{"compound": "Sc3Rh2In3", "space_group": "P-62m", "system": "Sn_In defect, 1 in 9", "method": "optB88-vdW", "remark": "doubtful: it includes the strain energy of another functional's geometry", "substitution energy [eV]": -0.29}
{"compound": "Ni2Cu4Al9", "space_group": "P-3m1", "system": "Fe substituting for Ni, 1 in 6", "method": "DFT-HSE06", "substitution energy [eV]": 1.73}
{"compound": "antiperovskite Ba3SnO", "system": "Si_Sn defect, 1 in 7", "method": "DFT-PBEsol", "substitution energy [eV]": 1.26}
{"compound": "AgBC4N4", "space_group": "P-43m", "system": "Y_Ag defect, 1 in 4", "method": "BEEF-vdW", "substitution energy [eV]": -1.71}